Calculated properties

Task: estimate the r²SCAN result for In substituting for Ge (In_Ge) in Co₂AlGe (P4/mmm, No. 123) (substitution level 1/8) (remark: doubtful: the cells may be in different spin or electronic states, so their differences needn't come from the stated change).
Answer: N(E) within ~0.4 eV of E_F 0.308 states/eV per atom

Task: estimate the N12 result for Ru₃Ta₃Ni₂ (P4mm, No. 99).
Answer: N(E) within ~0.4 eV of E_F 1.085 states/eV per atom

Q: What does GFN1-xTB (tight binding) give for N substituting for Se (N_Se) (site 1 of 2) in niobium diselenide (P6₃/mmc, No. 194) (12.5% N-doped) (remark: doubtful: it relaxed to a cell whose proportions differ from the given one's by over 8%)?
A: The N(E) within ~0.4 eV of E_F is 0.968 states/eV per atom.

Q: What does r²SCAN give for Bi substituting for Ti (Bi_Ti) (site 2 of 3) in Ti₂CrN₃ (C2/m, No. 12) (8.33% Bi-doped) (remark: doubtful)?
A: The N(E) within ~0.4 eV of E_F is 0.360 states/eV per atom, the spin polarization ratio near the Fermi energy is -20.77 %, the net magnetic moment of the simulation cell (spin only) is 9.427 μB and the largest on-site spin moment is 2.295 μB.